Calculated properties

- hcp Ru(11-20) with 7.5 H atoms per nm², deposited at random and annealed, mean of 2 samples, 80 Å² surface cell: r2SCAN + Boltzmann transport (remark: this method missed its lab check) diffuse scattering fraction 1 - p (0 for specular scattering) 0.739, dρ/d(1/t) per surface in the thick-film limit, averaged over transport directions 5.69 μΩ cm nm, dρ/d(1/t) per surface in the thick-film limit, J ∥ [0001] 3.04 μΩ cm nm, dρ/d(1/t) per surface in the thick-film limit, J ∥ [1-100] 8.34 μΩ cm nm
- Si (elemental silicon), Ga substitutional paired with a single vacancy, charge -1, spin 1, about C3v symmetry, nucleus: Ga with 3 Si at 2.39 Å, part of the defect, 3.73 Å from the atom with the most spin: HSE06 (remark: the isotropic part lacks core polarization) ⁶⁹Ga isotropic hyperfine coupling -13.7 MHz, dipolar hyperfine coupling T(⁶⁹Ga) (A∥ = A$_{iso}$ + 2T) -3.39 MHz
- WC [P-6m2], randomly placed Si atoms on W sites, 11.8 per 100 lattice sites, or 24% of the W sites: LDA on PBEsol geometries (remark: some light atoms bonded to each other) Fermi-level DOS per atom 0.24 states/(eV atom)
- Σ17 (410)[001] symmetric tilt grain boundary in diamond-structure carbon: r2SCAN (remark: from thin grains and few k-points, so it can be tenths of an eV off) position of the highest occupied level relative to the bulk valence band edge -0.40 eV, lowest unoccupied state energy referenced to the bulk conduction-band minimum -0.85 eV
- F_O in amorphous In-Zn oxide (In:Zn = 1:1), charge -1, as a fluoride ion, with two electrons trapped near it, with F bonded to Zn at 1.93 Å, Zn at 2.17 Å, Zn at 2.32 Å: r2SCAN (remark: a learned potential made the glass; in a larger cell the conduction band may take its electrons) highest harmonic vibrational frequency of the defect atoms (host fixed) 365 1/cm, atoms-in-molecules (AIM) charge on that fluorine atom -0.80 e
- an extra Mo atom in amorphous Al2O3, charge +3, mean over cells: DD-PBE0 on r2SCAN geometries (remark: not checked against measurements; a learned potential made the glass; a lower path may be missing) activation barrier for moving 10 Å from the ground-state site 4.94 eV
- Ba-doped, O-deficient tetragonal ZrO$_2$ (P42/nmc) with Ba on 3.12% of cation sites and compensating vacancies on 1.56% of O sites, stress-free, Zr$_{31}$BaO$_{63}$ SQS supercell, one configuration: r2SCAN (remark: the same calculation in r2SCAN+rVV10 missed its lab check; the cell is held, and may deform if free; linear only in small fields; functionals disagree widely) mean static k value at fixed strain 71.4, lowest eigenvalue of the clamped static dielectric tensor 21.4, intermediate principal component of the static permittivity tensor (clamped) 78.0, ε$_{max}$^S (static, largest principal value) 114.6
- amorphous SiO$_2$ with an OH coverage of 4.1 nm⁻², etch step (*O)3Si(OH) + H2O(g) + H2O(g) → (*O)2Si(OH)2 + *OH + H2O(g) (H2O breaking the Si-O back bond, with a second H2O as the proton's relay), 1.45 nm² cell, Si site starting with 1.59, 1.61, 1.64 and 1.65 Å bonds to O: rev-vdW-DF2//r2SCAN+rVV10 (remark: not checked against measurements; one patch of a glass that a learned potential made; one site of one small amorphous model; the surface is metastable, as it has a lower form) pre-reaction coadsorption energy of both molecules, negative when bound -1.33 eV, reaction energy from the separated reactants to the separated products -0.93 eV, most favorable ΔE$_r$ among the sites examined, with reactants and products both at infinite separation -1.23 eV, reaction energy before product desorption, relative to the separated reactants -1.60 eV
- H⁺ release from aqueous [Cu(NO$_3$)(H$_2$O)$_5$]⁺ with elimination of H$_2$O to form dissolved [Cu(NO$_3$)(OH)(H$_2$O)$_3$], ligand, in any protonation state: nitrate: LC-ωPBE-D3(BJ)/SMD//B3LYP-D4 with no outer waters and a literature proton hydration energy (remark: the same calculation in ωB97M-V/SMD missed its lab check; the method's mean absolute error on like measurements is 4.1 log units) acidity constant pK_a at 25 °C 4.9
- gas-phase reaction GeH4 + H2O → GeH3(OH) + H2: PBE0-D3(BJ) absolute wavenumber of the transition state's imaginary normal mode 1365 1/cm, breaking O-H bond length in the transition state 1.155 angstrom, breaking Ge-H bond length in the transition state 1.922 angstrom, interatomic distance of the forming hydrogen-hydrogen bond in the transition structure 1.088 angstrom, Ge-O distance of the forming bond at the TS 2.023 angstrom
- freestanding (101)-oriented tetragonal Hf$_{0.5}$Zr$_{0.5}$O$_2$ (P42/nmc) thin film with a thickness of 5 cation layers, 2 H$_2$O adsorbed on each side of the slab per 45 Å² cell, Hf and Zr on alternating planes, indexed to a 3.6 × 3.6 × 5.2 Å bulk cell: PBEsol on r2SCAN+rVV10 geometries (remark: not checked against measurements; it may have no barrier to the lower form; only metastable) excess energy over the bulk monoclinic (P21/c) polymorph and free H$_2$O molecules at 0 K 180.8 meV per cation
- isolated neutral Ba–Lu atom pair, lowest-energy state found, with respect to the isolated atoms: scalar-relativistic LDA (remark: not checked against measurements) pair interaction energy at an interatomic distance of 2.6 Å -0.415 eV, pair interaction energy at an interatomic distance of 2.8 Å -0.786 eV
- beta-gallium sesquioxide, As-on-O substitution, at the O site with 3 Ga neighbors (average distance 1.87 Å), spin moment 1 μB in the +2 charge state and 0 μB in the +1 charge state, with the +2 charge state in a metastable structure: r2SCAN (remark: one charge is never the lowest (negative U); the carrier changes its orbital on the way; the host also self-traps holes; such barriers missed their lab check, and real ones can be far lower) Marcus-theory energy barrier to hole capture, initial charge +1 0.05 eV
- a-InGaZnO (In:Ga:Zn = 5:1:3), metal atom (of those within 4 Å) whose 1s level changes most at interstitial H (charge +1): r2SCAN ΔSCF (remark: not checked against measurements; a learned potential made the glass; some sites aren't minima in HSE06; some sites include a lasting rearrangement of the glass) 1σ spread of the Zn 2p core-level binding-energy shift over 6 sites where that atom is Zn 0.17 eV
- BaIr$_2$B$_2$ [I4/mmm], at the r2SCAN equilibrium geometry: PBEsol + Boltzmann transport with a constant relaxation time (remark: the same calculation in r2SCAN missed its lab check on Hall coefficients for a constant mean free path) low-field ordinary Hall constant at 295 K for a field applied along the a direction (positive if hole-like) -9.22 ×10⁻¹⁰ m³/C, R$_H$ (ordinary, B → 0, B ∥ c, T = 295 K, negative if electron-like) 10.8 ×10⁻¹⁰ m³/C, ordinary Hall coefficient R$_0$ in the weak-field limit at 295 K, averaged over directions (negative for electron-like carriers) -2.56 ×10⁻¹⁰ m³/C
- bare (0001) face of beta-Si$_3$N$_4$, C atom (in C5H7O2; bonded to O and 2 C, and to N of the surface; one of 2 alike) of reacted acetylacetone (enol) (split into C5H7O2 (on N and Si) and H (on N)), 0.67 nm⁻² coverage: r2SCAN on r2SCAN+rVV10 geometries (remark: the surface is metastable, as it has a lower form; other products may be lower) ground-state Bader charge of C 0.79 e, atoms-in-molecules (AIM) charge on C with the core vacancy present and its charge counted -0.24 e, gain in QTAIM electron population of the adsorbate due to the core hole (exaggerates the charge transfer) 0.71, peak-to-peak variation of the initial-state carbon 1s shift among like atoms 0.09 eV
- the reaction H2* → 2 H* on Si-terminated hexagonal MoSi2(10-11): r2SCAN+rVV10//rev-vdW-DF2 (remark: the same calculation in rev-vdW-DF2 missed its lab check) forward activation barrier from the adsorbed reactant 0.63 eV, transition-state level on the energy profile, with the gas-phase reactant as zero 0.58 eV
- CHCHCHCHCHCH adsorbed on W(110): rev-vdW-DF2 (remark: this method missed its lab check) formation energy (reference species: CH$_4$(g), H$_2$(g)) 3.38 eV
- pristine Mo(110), reaction ZnEt2 → ZnEt* + Et* (ZnEt2 = diethylzinc) at a full inhibitor layer of aniline (bound by aniline → C6H6N* + ½ H2; 2.6 per nm²), less one molecule per cell,, 10 Pa gas pressure, 1.54 nm² cell: transition-state theory on r2SCAN+rVV10 (remark: not checked against measurements; from a constrained structure, not a true saddle; with estimated vibrations) Arrhenius activation energy of the surface reaction starting from the adsorbed state at 250 °C 0.25 eV, log10 of the frequency factor for reaction of the adsorbed molecule in s⁻¹ at 250 °C 13.2, log10 k$_{fwd}$ (k$_{fwd}$ in s⁻¹, adsorbed reactant) at 250 °C 10.8, log10(k$_{rev}$/s⁻¹) at 250 °C 5.7, log10 of the reaction probability at 250 °C 0.0
- initially bare Si0.5Ge0.5(100), with buckled dimers (p(2×2)), after adsorbing 3.3 HF per nm², removal of one surface atom as GeH(g), surface unit cell of 1.23 nm²: RPBE//r2SCAN+rVV10 (remark: not checked against measurements; an upper bound; one random arrangement of the alloy) removal energy at the easiest site found, with any ligands taken from the surface 4.67 eV
- SiOₓ glass (x = 1.75, simulated as Si$_{40}$O$_{70}$), reaction Si-Si + HF → Si-F + H-Si of one molecule with one Si-Si bond, at one 2.35 Å bond picked for a low product, with the attacked Si bonded to 3 O and 1 Si, and the leaving Si to 3 O and 1 Si at angles of 106°, 111° and 113° to the bond: rev-vdW-DF2 on r2SCAN+rVV10 geometries (remark: the same calculation in r2SCAN+rVV10 missed its lab check on reaction energies; the glass is a bond-switching model) energy of reaction from the separated gas molecule and glass, negative when energetically favored -1.62 eV
- polar orthorhombic (Pca21) ZrO2 with Y on 12.5% of the cation sites, Ge on 6.25% of the cation sites and compensating vacancies on 3.12% of the O sites, stress-free, one quasi-random Zr26Y4Ge2O62 cell, single domain, axis 1 the long one and 3 along the polarization as counted from fluorite: HSE06 (remark: not checked against measurements; the polar phase is strongly distorted; functionals disagree widely) piezoelectric strain coefficient d$_{33}$ -1.2 pm/V, piezoelectric strain coefficient d33,f of a laterally clamped film, along c -1.49 pm/V
- F on S's site in free-standing monolayer 2H-WS2: r2SCAN+rVV10 + SOC (remark: such values missed their lab check) transition level ε(+1/0) measured from the VBM 0.75 eV, transition level ε(+1/0) measured down from the CBM 0.96 eV, Fermi-level position of the +1/0 charge-state transition, with the vacuum level as zero -4.97 eV, transition level ε(0/-1) measured from the VBM 1.79 eV, transition level ε(0/-1) measured down from the CBM -0.08 eV, Fermi-level position of the 0/-1 charge-state transition, with the vacuum level as zero -3.93 eV
- undercoordinated N atom with a dangling bond and back bonds to two Ga and one Al near the interface between Al$_2$O$_3$ and (0001) Al$_{0.25}$Ga$_{0.75}$N, 1.1 Å into the Al0.25Ga0.75N from interface 2, the N face, (000-1), of Al0.25Ga0.75N against Al2O3, total charge +1, reaction: among the atoms of N-H + H on an anion, a step that breaks N-H and O-H and forms N-H and O-H: r2SCAN (remark: one path at one site in one model; not checked against measurements) E$_{initial}$ w.r.t. isolated dangling bond (q = 0) + H$_2$(g) + hole at the Al$_{0.25}$Ga$_{0.75}$N VB edge -3.01 eV, E$_{FS}$ relative to isolated DB⁰ + H$_2$(g) + h⁺ at the Al$_{0.25}$Ga$_{0.75}$N VBM -3.01 eV